Calculated properties

O dangling bond (backed by one Si) near the interface of SiO2 on Si(001) under 1.5% biaxial compression, 5.4 Å from interface 1 on the amorphous SiO2 side by TASK (remark: one site in one model; shallow levels aren't counted; a nearby site is lower; a lower state of another sort isn't counted) => stable charge across the gap of Si -1 e
an O vacancy near the interface of HfO2/SiO2 on Si(001), 1.6 Å into the amorphous SiO2 from interface 2, the first interface of SiO2 with HfO2, at a site bonded to 2 Si by TASK (remark: one site in one model; shallow levels aren't counted) => stable charge across the gap of Si 0.00 e